{"compound": "tetragonal P42/nmc HfO₂ co-doped with Nb on 3.12% of cation sites and N on 1.56% of anion sites", "system": "cell and ions relaxed to zero stress, single Hf₃₁NbO₆₃N SQS cell", "method": "r2SCAN+rVV10", "remark": "not checked against measurements", "calculated VBM–CBM gap (counting any defect levels) [eV]": 3.89}
{"compound": "amorphous InGaZnO4 (cooled at 3 K/ps)", "system": "O atom (bonded to 1 In and 2 Ga; 3.16 Å from the defect) at an O vacancy (charge +2; the missing O was bonded to 1 In, 1 Ga and 1 Zn; nearest metals Ga at 2.2 Å, In at 2.3 Å, Zn at 2.3 Å, Zn at 2.7 Å and Zn at 3.2 Å)", "method": "LAK on r2SCAN geometries", "remark": "such values missed their lab check; a learned potential made the glass", "¹⁷O quadrupolar coupling constant C_Q [MHz]": 4.55}